DFT results

At the r²SCAN level, rhombohedral Cd2Pt2Mg3 (space group R-3m) (on the lattice of Mg3Pt2In2) shows an elastic modulus C33 of 113.6 GPa, an elastic modulus C44 of 20.02 GPa, a Poisson's ratio from the Hill-averaged bulk and shear moduli of 0.398, a longitudinal sound velocity v_l (polycrystalline) of 3.643 km/s, an aggregate shear-wave velocity V_S of 1.502 km/s and an elastic Debye temperature θ_D of 189.1 K.

At the GGA-PBEsol level, tetragonal MgKAsO4 (space group I-4) shows an elastic modulus C33 of 49.77 GPa, an elastic modulus C44 of 10.10 GPa, a Poisson's ratio from the Hill-averaged bulk and shear moduli of 0.353, a longitudinal sound velocity v_l (polycrystalline) of 4.721 km/s, an aggregate shear-wave velocity V_S of 2.249 km/s and an elastic Debye temperature θ_D of 289.4 K.

At the r²SCAN level, tetragonal BiNiAu6 (space group P4/mmm) shows an elastic modulus C33 of 129.1 GPa, an elastic modulus C44 of 4.72 GPa, a Poisson's ratio from the Hill-averaged bulk and shear moduli of 0.476, a longitudinal sound velocity v_l (polycrystalline) of 2.843 km/s, an aggregate shear-wave velocity V_S of 0.608 km/s and an elastic Debye temperature θ_D of 78.66 K.

At the GGA-PBEsol level, tetragonal Ni2PdSc3 (space group P4/mmm) shows an elastic modulus C33 of 169.4 GPa, an elastic modulus C44 of 50.87 GPa, a Poisson's ratio from the Hill-averaged bulk and shear moduli of 0.338, a longitudinal sound velocity v_l (polycrystalline) of 5.379 km/s, an aggregate shear-wave velocity V_S of 2.662 km/s and an elastic Debye temperature θ_D of 353.4 K.

At the r²SCAN level, MnWC2 (space group P63/mmc) (remark: doubtful: a missing or small moment may come from starting with too little spin, or none) shows an elastic modulus C33 of 875.9 GPa and an elastic modulus C44 of 286.9 GPa.

At the HSE06+D3 level, AlPSnS (space group P3m1) shows an elastic modulus C33 of 23.65 GPa, an elastic modulus C44 of 6.04 GPa and a Poisson's ratio from the Hill-averaged bulk and shear moduli of 0.252.

At the GGA-PBEsol level, tetragonal ZnCuBaGe2 (space group I-4m2) shows an elastic modulus C33 of 101.7 GPa, an elastic modulus C44 of 48.66 GPa, a Poisson's ratio from the Hill-averaged bulk and shear moduli of 0.250, a longitudinal sound velocity v_l (polycrystalline) of 4.255 km/s, an aggregate shear-wave velocity V_S of 2.455 km/s and an elastic Debye temperature θ_D of 298.9 K.

At the GGA-PBEsol level, trigonal IrPb6O (space group P-31m) shows an elastic modulus C33 of 61.84 GPa, an elastic modulus C44 of 3.72 GPa, a Poisson's ratio from the Hill-averaged bulk and shear moduli of 0.426, a longitudinal sound velocity v_l (polycrystalline) of 2.204 km/s, an aggregate shear-wave velocity V_S of 0.793 km/s and an elastic Debye temperature θ_D of 90.83 K.

According to GGA-PBEsol, Ni2Te3 (space group R-3) has an elastic modulus C33 of 104.5 GPa, an elastic modulus C44 of 33.52 GPa, a Poisson's ratio from the Hill-averaged bulk and shear moduli of 0.314, a longitudinal sound velocity v_l (polycrystalline) of 3.957 km/s, an aggregate shear-wave velocity V_S of 2.060 km/s and an elastic Debye temperature θ_D of 251.3 K.

According to GGA-PBEsol, tetragonal ScCd2LiTe4 (space group I-42m) has an elastic modulus C33 of 38.14 GPa, an elastic modulus C44 of 9.86 GPa, a Poisson's ratio from the Hill-averaged bulk and shear moduli of 0.381, a longitudinal sound velocity v_l (polycrystalline) of 2.967 km/s, an aggregate shear-wave velocity V_S of 1.302 km/s and an elastic Debye temperature θ_D of 135.9 K.

At the GGA-PBEsol level, tetragonal ZrSr2O2Se2 (space group I4/mmm) shows an elastic modulus C33 of 105.6 GPa, an elastic modulus C44 of 31.65 GPa, a Poisson's ratio from the Hill-averaged bulk and shear moduli of 0.236, a longitudinal sound velocity v_l (polycrystalline) of 5.187 km/s, an aggregate shear-wave velocity V_S of 3.047 km/s and an elastic Debye temperature θ_D of 370.7 K.

At the HISS level, trigonal ordered CdSe0.5Te0.5 (space group P3m1) shows an elastic modulus C33 of 81.65 GPa, an elastic modulus C44 of 13.89 GPa, a Poisson's ratio from the Hill-averaged bulk and shear moduli of 0.346, a longitudinal sound velocity v_l (polycrystalline) of 3.497 km/s, an aggregate shear-wave velocity V_S of 1.697 km/s and an elastic Debye temperature θ_D of 179.7 K.

According to r²SCAN, LaScCu2O4 (space group P-3m1) has an elastic modulus C33 of 279.9 GPa, an elastic modulus C44 of 12.27 GPa, a Poisson's ratio from the Hill-averaged bulk and shear moduli of 0.393, a longitudinal sound velocity v_l (polycrystalline) of 5.587 km/s, an aggregate shear-wave velocity V_S of 2.342 km/s and an elastic Debye temperature θ_D of 316.0 K.

At the N12 level, rhombohedral AuSr2P (space group R3m) (on the lattice of Ba2AuP) shows an elastic modulus C33 of 27.33 GPa, an elastic modulus C44 of 3.65 GPa and a Poisson's ratio from the Hill-averaged bulk and shear moduli of 0.257.

According to r²SCAN, trigonal NiPdNa2H6 (space group P-3m1) has an elastic modulus C33 of 219.5 GPa and an elastic modulus C44 of 3.63 GPa.

According to GGA-PBEsol, CuAgSn6 (space group R-3) has an elastic modulus C33 of 66.13 GPa, an elastic modulus C44 of 16.51 GPa, a Poisson's ratio from the Hill-averaged bulk and shear moduli of 0.390, a longitudinal sound velocity v_l (polycrystalline) of 3.278 km/s, an aggregate shear-wave velocity V_S of 1.390 km/s and an elastic Debye temperature θ_D of 162.3 K.

At the GGA-PBEsol level, GdAgOSe (space group P4/nmm) shows an elastic modulus C33 of 100.9 GPa, an elastic modulus C44 of 32.52 GPa, a largest on-site spin moment of 6.844 μ_B, a Poisson's ratio from the Hill-averaged bulk and shear moduli of 0.296, a longitudinal sound velocity v_l (polycrystalline) of 4.034 km/s and an aggregate shear-wave velocity V_S of 2.172 km/s.

At the HSE level, tetragonal Ni2CoTa (space group P4/mmm) shows an elastic modulus C33 of 402.8 GPa, an elastic modulus C44 of 142.8 GPa, a Poisson's ratio from the Hill-averaged bulk and shear moduli of 0.289, a longitudinal sound velocity v_l (polycrystalline) of 5.781 km/s, an aggregate shear-wave velocity V_S of 3.150 km/s and an elastic Debye temperature θ_D of 460.0 K.

According to GGA-PBEsol, HfPd9Sn2 (space group P4/mmm) has an elastic modulus C33 of 262.4 GPa, an elastic modulus C44 of 92.07 GPa, a Poisson's ratio from the Hill-averaged bulk and shear moduli of 0.317, a longitudinal sound velocity v_l (polycrystalline) of 4.873 km/s, an aggregate shear-wave velocity V_S of 2.521 km/s and an elastic Debye temperature θ_D of 336.1 K.

At the HSE level, tetragonal K2Mg2SbBi (space group P4mm) shows an elastic modulus C33 of 34.31 GPa, an elastic modulus C44 of 11.37 GPa, a Poisson's ratio from the Hill-averaged bulk and shear moduli of 0.234, a longitudinal sound velocity v_l (polycrystalline) of 3.331 km/s, an aggregate shear-wave velocity V_S of 1.962 km/s and an elastic Debye temperature θ_D of 202.2 K.

At the GGA-PBEsol level, tetragonal Al2AgSe4 (space group P-42m) (on the lattice of AgAl2Te4) shows an elastic modulus C33 of 22.73 GPa, an elastic modulus C44 of 14.86 GPa, a Poisson's ratio from the Hill-averaged bulk and shear moduli of 0.147, a longitudinal sound velocity v_l (polycrystalline) of 2.808 km/s, an aggregate shear-wave velocity V_S of 1.807 km/s and an elastic Debye temperature θ_D of 189.0 K.

According to GGA-PBEsol, trigonal Al5InAs4P2 (space group P3m1) has an elastic modulus C33 of 148.5 GPa, an elastic modulus C44 of 30.38 GPa, a Poisson's ratio from the Hill-averaged bulk and shear moduli of 0.282, an empirically estimated Vickers hardness of 5.652 GPa, a longitudinal sound velocity v_l (polycrystalline) of 5.772 km/s and an aggregate shear-wave velocity V_S of 3.182 km/s.

According to r²SCAN, rhombohedral InAuSe2 (space group R-3m) has an elastic modulus C33 of 206.7 GPa, an elastic modulus C44 of 3.00 GPa and a Poisson's ratio from the Hill-averaged bulk and shear moduli of 0.416.

According to r²SCAN, tetragonal ordered CoGa0.2Al0.8 (space group P4/mmm) has an elastic modulus C33 of 332.9 GPa, an elastic modulus C44 of 155.4 GPa, a Poisson's ratio from the Hill-averaged bulk and shear moduli of 0.233, a longitudinal sound velocity v_l (polycrystalline) of 7.329 km/s, an aggregate shear-wave velocity V_S of 4.324 km/s and an elastic Debye temperature θ_D of 635.6 K.

At the r²SCAN level, rhombohedral GaMo3Nb3Ge (space group R3) shows an elastic modulus C33 of 332.2 GPa, an elastic modulus C44 of 119.9 GPa, a Poisson's ratio from the Hill-averaged bulk and shear moduli of 0.284, a longitudinal sound velocity v_l (polycrystalline) of 6.213 km/s, an aggregate shear-wave velocity V_S of 3.412 km/s and an elastic Debye temperature θ_D of 449.2 K.

At the PBE0-1/3 level, rhombohedral MgTe (magnesium telluride) (space group R3m) shows an elastic modulus C33 of 62.74 GPa, an elastic modulus C44 of 11.82 GPa, a Poisson's ratio from the Hill-averaged bulk and shear moduli of 0.342, a longitudinal sound velocity v_l (polycrystalline) of 3.868 km/s, an aggregate shear-wave velocity V_S of 1.896 km/s and an elastic Debye temperature θ_D of 196.6 K.

At the DFT-LDA level, rhombohedral ZrSe2 (zirconium diselenide) (space group R-3m) (on the lattice of SnSe2) shows an elastic modulus C33 of 42.96 GPa, an elastic modulus C44 of 6.48 GPa and a Poisson's ratio from the Hill-averaged bulk and shear moduli of 0.277.

At the GGA-PBEsol level, tetragonal Au3Co (space group I4/mmm) (remark: not the ground state) shows an elastic modulus C33 of 204.2 GPa, an elastic modulus C44 of 56.56 GPa, a Poisson's ratio from the Hill-averaged bulk and shear moduli of 0.414, a longitudinal sound velocity v_l (polycrystalline) of 3.558 km/s, an aggregate shear-wave velocity V_S of 1.364 km/s and an elastic Debye temperature θ_D of 184.4 K.

According to r²SCAN, Pt5CuSi (space group P4/mmm) has an elastic modulus C33 of 298.6 GPa, an elastic modulus C44 of 79.32 GPa, a Poisson's ratio from the Hill-averaged bulk and shear moduli of 0.351, a longitudinal sound velocity v_l (polycrystalline) of 4.438 km/s, an aggregate shear-wave velocity V_S of 2.128 km/s and an elastic Debye temperature θ_D of 289.1 K.

According to r²SCAN, hexagonal BiNaCs2 (space group P63/mmc) has an elastic modulus C33 of 14.80 GPa, an elastic modulus C44 of 6.80 GPa, a Poisson's ratio from the Hill-averaged bulk and shear moduli of 0.243, a longitudinal sound velocity v_l (polycrystalline) of 2.126 km/s, an aggregate shear-wave velocity V_S of 1.238 km/s and an elastic Debye temperature θ_D of 112.3 K.

According to GGA-PBEsol, rhombohedral Zr2ScLiO6 (space group R3) has an elastic modulus C33 of 204.2 GPa, an elastic modulus C44 of 75.15 GPa, a Poisson's ratio from the Hill-averaged bulk and shear moduli of 0.271, a longitudinal sound velocity v_l (polycrystalline) of 7.076 km/s, an aggregate shear-wave velocity V_S of 3.968 km/s and an elastic Debye temperature θ_D of 576.9 K.

According to DFT-LDA, tetragonal In4HgPd (space group P4/mmm) has an elastic modulus C33 of 86.86 GPa, an elastic modulus C44 of 25.10 GPa, a Poisson's ratio from the Hill-averaged bulk and shear moduli of 0.365, a longitudinal sound velocity v_l (polycrystalline) of 3.274 km/s, an aggregate shear-wave velocity V_S of 1.511 km/s and an elastic Debye temperature θ_D of 178.6 K.